Computed values

TaNiIr (Cmcm) / r2SCAN meta-GGA / calculated band gap: 0.00 eV
Ba4Fe3O10 (Cmce) / r²SCAN+U / V/N: 14.2 Å³/atom
C12H12N2O2S2Zn (Fdd2) / r²SCAN+rVV10 / electron DOS effective mass: 6.5 mₑ / conduction-band effective DOS at 300 K: 4.1e+20 per cm³ / energy offset of the second conduction band from the first: 0.00 eV / effective mass of holes: 6.0 mₑ / hole density-of-states effective mass: 10 mₑ / valence band effective density of states Nv at 300 K: 8.1e+20 per cm³
Sr2MnO3Br (P4/nmm) / r²SCAN+U+rVV10 / density of states at the Fermi energy: 0.13 per eV per atom
Nb5Bi4 (I4/m) / r2SCAN meta-GGA / resistivity × MFP, worst axis: 29.5 ×10⁻¹⁶ Ω m²
C12H14Cl6N2Pu (P-1) / r²SCAN+rVV10 / V/N: 12.9 Å³/atom
La4InSbN (Cmcm) / r²SCAN+rVV10 / calculated band gap: 0.00 eV
TaOsSb (F-43m) / r2SCAN meta-GGA / incompressibility: 206 GPa
K2AuVSe4 (Fddd) / r²SCAN+rVV10 / calculated band gap: 1.06 eV
Sr3Mg4Ag4 (Immm) / r2SCAN meta-GGA / average Bader volume per Sr atom: 21.6 Å³ / average Bader volume per Mg atom: 11.6 Å³ / average Bader volume per Ag atom: 44.9 Å³
YMnInSe3 (P2_1/m) / r²SCAN with spin–orbit coupling / anisotropy constant K: 0.091 MJ/m³ / magnetic anisotropy energy (MAE): 0.094 meV per magnetic atom
CaMgSn5 (Cmmm) / r2SCAN meta-GGA / enthalpy of formation: -0.13 eV per atom
TiAu3Zn5 (P63/mcm) / r2SCAN meta-GGA / D(EF) with spin-orbit interaction: 0.28 per eV per atom
Tl2MnSnSe4 (I-42m) / r²SCAN+rVV10 / splitting between the top valence band and the next same-spin band: 0.30 eV
Na2S2O3 (anhydrous sodium thiosulfate) (P2_1/c) / r2SCAN meta-GGA / average electron effective mass: 3.00 mₑ
La2Zn2In (P4/mbm) / r2SCAN meta-GGA / incompressibility K: 51.6 GPa